compound  symmetry  expt.  method  result
Tl5V3O12  C2/c  -  r²SCAN+U  mass density 6.64 g/cm3; E_hull (compound itself excluded from the hull) 35 meV atom⁻¹
Re₄IrAl₂  #139  -  DFT-r2SCAN  mass density 16.64 g/cm3; E_hull (compound itself excluded from the hull) 67 meV atom⁻¹; cohesive energy 6.71 eV atom⁻¹; total DOS at the Fermi energy 0.45 per eV per atom
CsTlCu₂O₂  #115  -  r²SCAN+U  mass density 6.17 g/cm3; E_hull (compound itself excluded from the hull) 35 meV atom⁻¹
PbCd(BO₃)₂  #148  -  r²SCAN+rVV10  mass density 6.50 g/cm3; E_hull (compound itself excluded from the hull) -15 meV atom⁻¹; cohesive energy 5.35 eV atom⁻¹
Ge₂SeS  #11  -  r²SCAN+rVV10  mass density 4.76 g/cm3; E_hull (compound itself excluded from the hull) 30 meV atom⁻¹; cohesive energy 3.72 eV atom⁻¹
SiS₂  #199  SiS2 (Ibam): density = 2020 kg/m³ (298 K), cohesive energy = 4.21 eV per atom (heats of formation)  DFT-r2SCAN  mass density 1.79 g/cm3; E_hull (compound itself excluded from the hull) 30 meV atom⁻¹; cohesive energy 4.26 eV atom⁻¹
OsAs₂P₂  #14  -  DFT-r2SCAN  mass density 7.80 g/cm3; E_hull (compound itself excluded from the hull) 105 meV atom⁻¹; cohesive energy 4.39 eV atom⁻¹
TiAl₃  #139  TiAl3 (D0_22, I4/mmm): density = 3.45 g/cm³  DFT-r2SCAN  mass density 3.44 g/cm3; E_hull (compound itself excluded from the hull) -67 meV atom⁻¹; cohesive energy 4.31 eV atom⁻¹; total DOS at the Fermi energy 0.31 per eV per atom